Simulation summary

r2SCAN+rVV10 run on In3Se (10-17) surface in R-3m finished: surface energy = 0.5 J/m²
r2SCAN run on RuRh8 (411) surface in I4/mmm finished: surface energy = 2.6 J/m²